Computed values

* CaGa$_{4}$(010) slab (space group C2/m): r²SCAN work function 3.91 eV
* OSb$_{2}$Yb$_{4}$(001) slab (space group I4/mmm): r2SCAN+rVV10 work function 2.51 eV